Computed values

With r2SCAN, we obtain for CaCo2Ga2 [I4/mmm] a mean Bader charge (Ca) of 1.41 e, a mean Bader charge (Co) of -0.37 e and a mean Bader charge (Ga) of -0.33 e. With r2SCAN, we obtain for tetragonal La2MgZn4Al3 [P-4m2] a field gradient Vzz (La) of 6.40 ×10²¹ V/m², a field gradient's asymmetry (La) of 0.56, a quadrupole coupling size (La) of 31.9 MHz, a highest NQR line (La) of 6.61 MHz, a field gradient Vzz (Mg) of -0.72 ×10²¹ V/m² and a field gradient's asymmetry (Mg) of 0.00. With r2SCAN, we obtain for cubic AuInCr4S8 [F-43m] a magnetisation of 0.52 T. Calculations on MgPd2Cu [I4/mmm] with r2SCAN yield a mean Bader basin volume (Mg) of 5.2 Å³, a mean Bader basin volume (Pd) of 19.7 Å³ and a mean Bader basin volume (Cu) of 12.3 Å³. Calculations on triclinic Ba2InSe4 [P-1] with r²SCAN+rVV10 shifted to the HSE06 gap yield a refractive index at 589 nm (nearly perpendicular to the ac plane) of 2.49, a refractive index at 589 nm (at 8° from c) of 2.53 and a refractive index at 589 nm (nearly perpendicular to the bc plane) of 2.58. With r²SCAN+U+rVV10, we obtain for triclinic KCd2MnBr8 [P-1] an energy of formation of -1.07 eV/atom. Calculations on tetragonal Li4EuN2 [I4_1/amd] with r2SCAN yield a reflectance (450 nm) of 22 %, a reflectance (550 nm) of 17 %, a reflectance (633 nm) of 19 % and a reflectance (650 nm) of 18 %. With r²SCAN+U, we obtain for monoclinic Rb2AlNp3O12 [C2/m] a nearest neighbours (Al–O) of 1.89 Å, a nearest neighbours (Np–O) of 1.91 Å and a nearest neighbours (Rb–O) of 3.14 Å.